First-principles data

With r2SCAN, we obtain for vacancy-mediated Rh diffusion in Ti3SiC2 (space group P6_3/mmc) (replacing silicon, with a silicon-site vacancy as its partner) (remark: this method missed its lab check; a lower path may be missing) a diffusion activation energy at constant vacancy concentration of 0.78 eV.
With optB86b-vdW on r²SCAN geometries, we obtain for vacancy-mediated vanadium diffusion in Ti5Si3 (space group P6_3/mcm) (replacing titanium, with a titanium-site vacancy as its partner) (remark: the same calculation in r2SCAN missed its lab check) a diffusion activation energy at constant vacancy concentration of 3.00 eV.
With RPBE on r²SCAN geometries, we obtain for Cd migration by the vacancy mechanism in TiC (space group Fm-3m) (on C's site, paired with a vacancy of C) (remark: the same calculation in r2SCAN missed its lab check) a diffusion activation energy at constant vacancy concentration of 2.79 eV.
With r2SCAN, we obtain for vacancy-mediated Rh diffusion in Ni2Al3 (space group P-3m1) (replacing nickel, with a nickel-site vacancy as its partner) (remark: this method missed its lab check) a diffusion activation energy at constant vacancy concentration of 2.69 eV.
Calculations on Be migration by the vacancy mechanism in Ti2AlN (space group P63/mmc) (on Al's site, paired with a vacancy of Al) with PBEsol on r²SCAN geometries (remark: the same calculation in r2SCAN missed its lab check) yield a diffusion activation energy at constant vacancy concentration of 0.83 eV.
Calculations on vacancy-mediated Sb diffusion in RhAl (space group Pm-3m) (begun from Sb on an Rh site and an Rh vacancy, lowest pair configuration with Sb relocated to an Al site) with r2SCAN (remark: this method missed its lab check; may not be converged with the cell's size; an upper bound) yield a diffusion activation energy at constant vacancy concentration of 3.10 eV.
Calculations on vacancy-mediated Ti diffusion in RuSi (space group Pm-3m) (replacing ruthenium, with a ruthenium-site vacancy as its partner) with r2SCAN (remark: this method missed its lab check; an upper bound; sensitive to the numerical settings) yield a diffusion activation energy at constant vacancy concentration of 3.64 eV.
Calculations on vacancy-mediated Cd diffusion in TaB2 (space group P6/mmm) (replacing tantalum, with a tantalum-site vacancy as its partner) with RPBE on r²SCAN geometries (remark: the same calculation in r2SCAN missed its lab check; a structure wasn't relaxed in its final electronic state) yield a diffusion activation energy at constant vacancy concentration of 5.74 eV.
With RPBE on r²SCAN geometries, we obtain for vacancy-mediated Li diffusion in TiSi2 (space group Cmcm) (substituting for Si, with an Si vacancy partner, cell setting a < c < b) (remark: the same calculation in r2SCAN missed its lab check) a diffusion activation energy at constant vacancy concentration of 0.90 eV.
With r2SCAN, we obtain for vacancy-mediated Rh diffusion in NbB2 (space group P6/mmm) (replacing niobium, with a niobium-site vacancy as its partner) (remark: this method missed its lab check; the ideal crystal is unstable in this method) a diffusion activation energy at constant vacancy concentration of 4.61 eV.
With r2SCAN, we obtain for vacancy-mediated La diffusion in IrO2 (space group P4_2/mnm) (replacing iridium, with an iridium-site vacancy as its partner) (remark: this method missed its lab check; a structure wasn't relaxed in its final electronic state) a diffusion activation energy at constant vacancy concentration of 3.51 eV.
With optB86b-vdW on r²SCAN geometries, we obtain for La migration by the vacancy mechanism in MoC (space group P-6m2) (on Mo's site, paired with a vacancy of Mo) (remark: the same calculation in r2SCAN missed its lab check) a diffusion activation energy at constant vacancy concentration of 1.66 eV.
Calculations on vacancy-mediated Ni diffusion in HfB2 (space group P6/mmm) (replacing hafnium, with a hafnium-site vacancy as its partner) with optB86b-vdW on r²SCAN geometries (remark: the same calculation in r2SCAN missed its lab check; may not be converged with the cell's size; a lower path may be missing) yield a diffusion activation energy at constant vacancy concentration of 4.47 eV.
Calculations on vacancy-mediated Ti diffusion in OsAl (space group Pm-3m) (replacing aluminum, with an aluminum-site vacancy as its partner) with optB86b-vdW on r²SCAN geometries (remark: the same calculation in r2SCAN missed its lab check) yield a diffusion activation energy at constant vacancy concentration of 4.20 eV.
With RPBE on r²SCAN geometries, we obtain for vacancy-mediated K diffusion in NbN (space group P-6m2) (replacing niobium, with a niobium-site vacancy as its partner) (remark: the same calculation in r2SCAN missed its lab check; a structure wasn't relaxed in its final electronic state) a diffusion activation energy at constant vacancy concentration of 2.11 eV.
With optB86b-vdW on r²SCAN geometries, we obtain for vacancy-mediated Bi diffusion in Ti2AlC (space group P6_3/mmc) (replacing aluminum, with an aluminum-site vacancy as its partner) (remark: the same calculation in r2SCAN missed its lab check) a diffusion activation energy at constant vacancy concentration of 0.57 eV.